{"formula": "GaAlO₃", "sg": "R-3", "case": "+2.4% biaxial strain in the (10-10) plane", "xc": "DFT (PBE)", "E_strain [meV/atom]": 12.85, "mean in-plane stress (negative in compression) [GPa]": 8.945}